Simulation summary

DFT (r2SCAN) run on S at the Σ5 (001) twist grain boundary in fcc Rh, solute coverage of one atom per 0.72 nm² (remark: not checked against measurements) finished: ΔE_seg,FS from substitutional bulk Rh, solute in as-cleaved position, negative if bound = -3.47 eV
DFT (r2SCAN) run on fluorine at the coincidence-lattice interface of rhodium (111) with the tantalum-terminated (0001) face of WC-type TaN, one impurity atom per 1.00 nm², near-coincidence match of 16:13 surface cells, in-plane rotation 13.9°, misfit accommodated by straining TaN 1.5% and 1.5% (remark: not checked against measurements; an idealized interface, with no sites tried inside the TaN; the host has moments that may be an artifact; the conductor would break within itself first) finished: fracture-surface segregation energy of a solute from a substitutional site in bulk Rh to the TaN fracture surface, negative if bound = -6.16 eV
DFT (r2SCAN) run on S at the Rh(111)/TiN(001) coincidence interface, one impurity atom per 1.00 nm², near-coincidence match of 16:11 surface cells, in-plane rotation 4.3°, misfit accommodated by straining TiN 2.4% and -0.8% (remark: not checked against measurements; an idealized interface, with no sites tried inside the TiN; the host has moments that may be an artifact) finished: fracture-surface segregation energy of a solute from a substitutional site in bulk Rh to the TiN fracture surface, negative if bound = -1.90 eV